Calculated properties

* SnScTe(102) surface in P4/nmm: r²SCAN vacuum work function 4.20 eV
* Nb6RhAl in Pm-3, (210) surface: r²SCAN vacuum work function 4.11 eV
* Sn3Ti5(11-22) surface in P63/mcm: r²SCAN vacuum work function 4.04 eV
* BiSr3F4(100) surface in P4/mmm: r²SCAN vacuum work function 1.89 eV
* Ge2SbO6(10-12) surface in P-31m: r2SCAN+rVV10 vacuum work function 5.71 eV
* Cd2Au2Cs(103) surface in I4/mmm: r2SCAN+rVV10 vacuum work function 3.18 eV
* BeYSi2(001) surface in Cmcm: r2SCAN+rVV10 vacuum work function 3.95 eV
* MgPd5Te2 in I4/mmm, (001) surface: GGA-PBEsol vacuum work function 4.50 eV
* SrRh2Si2 in I4/mmm, (103) surface: r²SCAN vacuum work function 3.61 eV
* BeNaB4(110) surface in Cmcm: r2SCAN+rVV10 vacuum work function 2.77 eV
* TaBaO3(100) surface in Pm-3m: r²SCAN vacuum work function 1.91 eV
* Sn2InSe4(0001) surface in R-3m: r2SCAN+rVV10 vacuum work function 5.30 eV